Calculated properties

AgAu2Sb (space group Pmmm) by HSE06 -> density of states within about 0.2 eV of the Fermi level 0.261 states/eV per atom
Zr4C2AsO (space group R-3m) by SevenNet-l3i5 (machine-learned potential) (remark: without LO-TO splitting) -> highest zone-center phonon frequency 533 cm⁻¹
K2CuC2O6 (space group Fdd2) by GW (G0W0 from r2SCAN) -> calculated band gap 4.63 eV
CoGaGe (space group P4/nmm), biaxial ε∥ = +1.2%, (001) plane by LDA (remark: doubtful) -> energy relative to the unstrained cell 3.613 meV/atom, mean in-plane stress, positive in tension 3.071 GPa
elpasolite Cs2NaYBr6 (space group Fm-3m), +0.8% biaxial strain in the (001) plane by PBE0@PBE -> calculated band gap 6.45 eV
face-centered cubic Xe by mTASK -> mean electron effective mass 0.43 electron masses
W3GaC2 (space group P63/mmc) by HSE06 (remark: doubtful: it includes the strain energy of another functional's geometry) -> formation energy 0.20 eV per atom
TiMnFePt (space group Pmmm), -2.4% uniaxial deformation along [001] by PBEsol -> density of states within about 0.2 eV of the Fermi level 0.963 states/eV per atom, mean Fermi velocity 2.589 10⁵ m/s, spin polarisation near the Fermi level -23.87 %, largest spin moment on one atom 2.798 μB, energy relative to the unstrained cell 2.693 meV/atom, uniaxial stress, positive in tension -1.806 GPa